low-density a-InGaZnO4 (ρ = 5.53 g/cm³), Ga atom (bonded to 4 O; 3.93 Å from the defect) at an O vacancy holding one H (charge +1; as H on metal; the missing O was bonded to 1 In and 2 Zn; nearest metals Zn at 1.5 Å, Zn at 1.6 Å, In at 2.5 Å, Ga at 2.9 Å and Zn at 3.4 Å)
functional: LAK on r2SCAN geometries
remark: such values missed their lab check; a learned potential made the glass
⁷¹Ga quadrupolar coupling constant C_Q: -15.0 MHz

amorphous In-Ga-Zn oxide (In:Ga:Zn = 3:2:1), Ga atom (bonded to 4 O; 2.40 Å from the defect) at interstitial H (charge +1; as a hydroxyl; nearest metals Ga at 2.4 Å, Ga at 2.7 Å, In at 2.8 Å, Ga at 3.1 Å and Ga at 3.4 Å)
functional: HSE06 on r2SCAN geometries
remark: such values missed their lab check; a learned potential made the glass; the sign means little, as η is near 1
⁷¹Ga quadrupolar coupling constant C_Q: -20.7 MHz

amorphous multicomponent oxide with In, Ga and Zn cations in a mole ratio of 2:2:1, Ga atom (bonded to 4 O; 3.68 Å from the defect) at interstitial H (charge -1; as H on metal; nearest metals In at 1.9 Å, In at 2.0 Å, In at 2.8 Å, In at 3.1 Å and In at 3.4 Å)
functional: HSE06 on r2SCAN geometries
remark: such values missed their lab check; a learned potential made the glass; usually not the lowest form at this charge
⁷¹Ga quadrupolar coupling constant C_Q: 16.1 MHz

a-Ga2O3, Ga atom (bonded to 5 O; to 4 O without the defect; 2.48 Å from the defect) at interstitial H (charge -1; as a hydroxyl; nearest metals Ga at 2.0 Å, Ga at 2.5 Å, Ga at 2.5 Å, Ga at 3.1 Å and Ga at 3.7 Å)
functional: LAK on r2SCAN geometries
remark: such values missed their lab check; a learned potential made the glass; metals trap two of the electrons, and in HSE06 such forms are almost never as stable as charge +1
⁷¹Ga quadrupolar coupling constant C_Q: 20.5 MHz

amorphous In-Ga-Zn oxide (In:Ga:Zn = 1:3:2), Ga atom (bonded to 4 O; 3.07 Å from the defect) at an O vacancy holding two H (charge +2; as one H on metal and a hydroxyl; the missing O was bonded to 1 Ga and 3 Zn; nearest metals Ga at 1.7 Å, Zn at 2.1 Å, Zn at 2.2 Å, Zn at 2.7 Å and Ga at 3.0 Å)
functional: LAK on r2SCAN geometries
remark: such values missed their lab check; a learned potential made the glass; includes a lasting rearrangement of the glass; the sign means little, as η is near 1
⁷¹Ga quadrupolar coupling constant C_Q: 10.2 MHz

amorphous multicomponent oxide with In, Ga and Zn cations in a mole ratio of 3:1:2, Ga atom (bonded to 4 O; 3.17 Å from the defect) at an O vacancy holding two H (charge 0; as two H on metals; the missing O was bonded to 2 In, 1 Ga and 1 Zn; nearest metals In at 2.1 Å, In at 2.1 Å, Ga at 2.3 Å, Zn at 2.8 Å and Ga at 3.3 Å)
functional: LAK on r2SCAN geometries
remark: such values missed their lab check; a learned potential made the glass; includes a lasting rearrangement of the glass
⁷¹Ga quadrupolar coupling constant C_Q: -14.8 MHz

amorphous multicomponent oxide with In, Ga and Zn cations in a mole ratio of 5:1:3, Ga atom (neighbours O at 1.80, 1.86 and 1.87 Å; H at 1.70 Å; nearest metal In at 2.95 Å; 1.7 Å from the defect) at an O vacancy holding one H (charge +1; as H on metal; the missing O was bonded to 2 In, 1 Ga and 1 Zn; nearest metals Ga at 2.0 Å, In at 2.3 Å, In at 2.5 Å, Zn at 2.5 Å and In at 3.4 Å)
functional: LAK on r2SCAN geometries
remark: such values missed their lab check; a learned potential made the glass
⁷¹Ga quadrupolar coupling constant C_Q: -18.4 MHz
η (EFG): 0.66

a-GaZnO (Ga:Zn = 5:1), Ga atom (bonded to 5 O; 3.94 Å from the defect) at an O vacancy holding one H (charge -1; as H on metal; the missing O was bonded to 2 Ga and 2 Zn; nearest metals Ga at 1.4 Å, Ga at 1.7 Å, Ga at 2.1 Å, Ga at 3.0 Å and Ga at 3.6 Å)
functional: LAK on r2SCAN geometries
remark: such values missed their lab check; a learned potential made the glass; metals trap two of the electrons, and in HSE06 such forms are almost never as stable as charge +1; the sign means little, as η is near 1
⁷¹Ga quadrupolar coupling constant C_Q: 13.8 MHz

amorphous multicomponent oxide with In, Ga and Zn cations in a mole ratio of 1:4:1, Ga atom (bonded to 5 O; to 4 O without the defect; 3.82 Å from the defect) at an O vacancy holding one H (charge -1; as H on metal; the missing O was bonded to 1 In and 2 Ga; nearest metals Ga at 1.4 Å, In at 1.9 Å, Ga at 2.1 Å, In at 3.4 Å and Ga at 3.5 Å)
functional: LAK on r2SCAN geometries
remark: such values missed their lab check; a learned potential made the glass; metals trap two of the electrons, and in HSE06 such forms are almost never as stable as charge +1; the sign means little, as η is near 1
⁷¹Ga quadrupolar coupling constant C_Q: -10.7 MHz

a-InGaO (In:Ga = 1:5), Ga atom (bonded to 5 O; 3.37 Å from the defect) at interstitial H (charge -1; as a hydroxyl; nearest metals Ga at 2.6 Å, Ga at 2.6 Å, In at 2.8 Å, Ga at 3.1 Å and Ga at 3.1 Å)
functional: LAK on r2SCAN geometries
remark: such values missed their lab check; a learned potential made the glass; metals trap two of the electrons, and in HSE06 such forms are almost never as stable as charge +1
⁷¹Ga quadrupolar coupling constant C_Q: 16.0 MHz